Calculated properties

According to DFT-PBEsol, Mg2AsCl (space group P3m1) (-2.4% biaxial strain in the (0001) plane) has an atomic volume of 22.1 A^3/atom.
According to DFT (LDA), TiCl2Br2 (space group Cmmm) has a calculated E_g of 0.00 eV.